Task: estimate the PBEsol ΔSCF on r2SCAN+rVV10 geometries result for a surface Ru atom (bonded to 6 Al and 4 Ru, and to N of the adsorbate; 0.2 Å above the adsorbate-free surface's top heavy atom) beside reacted Co(CO)3(NO) (split into C2CoNO3 (on Al and Ru) and CO (on Ru)) on bare RuAl(110) (coverage 1.00 per nm²) (remark: its lab check passed, but had no case like this; other products may be lower).
Answer: Ru 3d5/2 core-level shift with respect to the substrate line 0.62 eV